DFT results

HSE06 ΔSCF predicts that an O atom (bonded to 2 Zr at 2.12 to 2.29 Å and 2 Hf at 2.16 to 2.18 Å; 2.5 Å from the defect's centre; 5.2 Å into the orthorhombic Hf0.5Zr0.5O2 from the interface) at an O vacancy (charge 0; 4.5 Å into the orthorhombic Hf0.5Zr0.5O2 from the interface) in a stack of orthorhombic Hf<sub>0.5</sub>Zr<sub>0.5</sub>O<sub>2</sub>(100)/amorphous SiO<sub>2</sub> stack (remark: atoms' shifts narrowly missed their lab check; one small model of the interface; the alloy is an ordered stand-in) has an O 1s BE shift with respect to the mean line of pristine o-Hf<sub>0.5</sub>Zr<sub>0.5</sub>O<sub>2</sub> of 0.39 eV.
rev-vdW-DF2//r²SCAN+rVV10 gives the reaction O-H* + TaCl5 → O-TaCl4* + HCl (first ligand exchange) on hydroxylated hexagonal La<sub>2</sub>O<sub>3</sub>(0001) (10.0 OH nm⁻²) (cell cross-section 1.20 nm² parallel to the surface) (remark: r2SCAN+rVV10 missed its lab check on barriers; a higher saddle may lie on the way; other bonds change too; the saddle covers only a later part of the step; the saddle may be that of another motion) a surface reaction barrier from the adsorbed reactant, E<sub>act</sub> of 1.36 eV and a max(E<sub>j</sub> − E<sub>i</sub>) over all states i and later states j of the reaction path, including the desorbed state of 1.60 eV.